Simulation summary

At the r²SCAN level, YPd8Al4 (I4/mmm) shows a bulk modulus B of 150 GPa. At the r²SCAN level, monoclinic AgZn$_{3}$(CO$_{3}$)$_{4}$ (C2, No. 5) shows a bulk modulus B of 117 GPa. According to r²SCAN, monoclinic Sc$_{8}$As$_{4}$Se$_{3}$ (C2/m, No. 12) has a bulk modulus B of 82 GPa. According to r²SCAN, TaNiIrAl (I-4m2) has a bulk modulus B of 234 GPa. At the r2SCAN+rVV10 level, stannite Cu$_{2}$CdSiTe$_{4}$ shows a bulk modulus B of 57 GPa. At the r²SCAN level, trigonal CaVSbO$_{6}$ (P-31c, No. 163) shows a bulk modulus B of 113 GPa. According to r2SCAN+rVV10, monoclinic BaAgScSe$_{3}$ (P2$_{1}$/m, No. 11) has a bulk modulus B of 50 GPa. At the r²SCAN level, BaSr2Ga (I4/mmm) shows a bulk modulus B of 17 GPa. At the r²SCAN level, tetragonal HfPd$_{4}$Au$_{3}$ (P4/mmm, No. 123) shows a bulk modulus B of 174 GPa. According to r²SCAN, hexagonal U$_{3}$NiRu$_{2}$Al$_{3}$ (P-62m, No. 189) has a bulk modulus B of 132 GPa. At the r²SCAN level, rhombohedral Sc$_{4}$NiPt$_{2}$Zn (R-3m, No. 166) shows a bulk modulus B of 125 GPa. According to r²SCAN, Rh(Se2O5)(SeO4) (Cc) has a bulk modulus B of 54 GPa. According to r²SCAN, hexagonal BaGaSi (P6$_{3}$/mmc, No. 194) has a bulk modulus B of 54 GPa. According to r²SCAN, tetragonal SrRh$_{2}$GeSi (I4mm, No. 107) has a bulk modulus B of 91 GPa. According to r²SCAN, K4Bi2O5 (P-1) has a bulk modulus B of 31 GPa. According to r²SCAN, LiGeSe2 (P-1) has a bulk modulus B of 22 GPa. According to r²SCAN, LaRhCuP2 (I-4m2) has a bulk modulus B of 125 GPa. According to r2SCAN+rVV10, orthorhombic La$_{4}$As$_{3}$S (Cmmm, No. 65) has a bulk modulus B of 75 GPa. At the r2SCAN+U level, orthorhombic Ba$_{2}$Y$_{2}$Mn$_{4}$O$_{11}$ (Cmmm, No. 65) shows a bulk modulus B of 150 GPa. According to r²SCAN, Heusler Co$_{2}$TiAl (Fm-3m, No. 225) has a bulk modulus B of 173 GPa. According to r2SCAN+rVV10, CaTi8S16 (P-3m1) has a bulk modulus B of 46 GPa. According to r²SCAN, tetragonal Na$_{3}$CoO$_{2}$ (P4$_{2}$/mnm, No. 136) has a bulk modulus B of 44 GPa. At the r²SCAN level, tetragonal MgZr$_{6}$Al (P4/mmm, No. 123) shows a bulk modulus B of 91 GPa. According to r²SCAN, hexagonal Ca$_{2}$Mg$_{2}$CuP$_{3}$ (P6$_{3}$/mmc, No. 194) has a bulk modulus B of 68 GPa.